Calculated properties

CaPdAg4 (space group #216) | SCAN (remark: doubtful: it includes the strain energy of another functional's geometry) | ΔHf: -0.20 eV atom⁻¹